At the LDA level, a bilayer of BiTeBr (Te-Bi-Br from the bottom) on BiTeBr (Br-Bi-Te from the bottom) in AcB CaB stacking (sites lettered from the bottom, anions in capitals) (remark: not checked against measurements) shows an interlayer separation measured between the facing planes of atoms of 2.942 angstrom, a potential step ΔV (upper minus lower vacuum) of -56.2 mV, an interlayer shear frequency ωS in the rigid-layer model of 16.0 1/cm, an interlayer breathing mode frequency in the rigid-layer approximation of 26.9 1/cm and an electrostatic potential offset Δφ of the upper layer relative to the lower (averaged over atomic positions) of -55.7 mV. At the r2SCAN+rVV10 level, a bilayer of GaSe-type Ga2SeTe (Se-Ga-Ga-Te from the bottom) in AbbA CbbC stacking (sites lettered from the bottom, anions in capitals) shows an interlayer separation measured between the facing planes of atoms of 3.401 angstrom, an interlayer shear frequency ωS in the rigid-layer model of 12.5 1/cm and an interlayer breathing mode frequency in the rigid-layer approximation of 21.6 1/cm. According to LDA, AbA BcB-stacked Janus bilayer WSSe (S-W-Se/Se-W-S) (at +2% biaxial strain, sites lettered from the bottom, anions in capitals) (remark: not checked against measurements) has an interlayer separation measured between the facing planes of atoms of 3.097 angstrom, a potential step ΔV (upper minus lower vacuum) of -59.6 mV, an interlayer shear frequency ωS in the rigid-layer model of 17.4 1/cm, an interlayer breathing mode frequency in the rigid-layer approximation of 27.0 1/cm, an energy spacing between the highest and second-highest valence bands at K of 75 meV and an electrostatic potential offset Δφ of the upper layer relative to the lower (averaged over atomic positions) of -57.3 mV. At the optB86b-vdW level, a bilayer of SnSSe (S-Sn-Se from the bottom) on ZrSe2 in AbC AcB stacking (sites lettered from the bottom, anions in capitals, strained to a common lattice) (remark: not checked against measurements; rough, as the gap is nearly or fully closed; sensitive to the choice of valence shells) shows an interlayer separation measured between the facing planes of atoms of 2.951 angstrom. According to r2SCAN+rVV10, a bilayer of GaSe-type GaInS2 (S-Ga-In-S from the bottom) on ZrS2 in AbC AbbA stacking (sites lettered from the bottom, anions in capitals, strained to a common lattice) (remark: not checked against measurements) has an interlayer separation measured between the facing planes of atoms of 3.035 angstrom, a potential step ΔV (upper minus lower vacuum) of -397.2 mV, an interlayer shear frequency ωS in the rigid-layer model of 18.7 1/cm, an interlayer breathing mode frequency in the rigid-layer approximation of 33.7 1/cm and an areal density of electrons transferred from the bottom to the top layer of -0.78 ×10¹² cm⁻². At the r2SCAN+rVV10 level, a bilayer of GaSe-type GaInS2 (S-In-Ga-S from the bottom) on SnSe2 in AbC AbbA stacking (sites lettered from the bottom, anions in capitals, strained to a common lattice) (remark: not checked against measurements) shows an interlayer separation measured between the facing planes of atoms of 3.117 angstrom, a potential step ΔV (upper minus lower vacuum) of 325.5 mV, an interlayer shear frequency ωS in the rigid-layer model of 14.6 1/cm, an interlayer breathing mode frequency in the rigid-layer approximation of 26.5 1/cm and an areal density of electrons transferred from the bottom to the top layer of 0.42 ×10¹² cm⁻².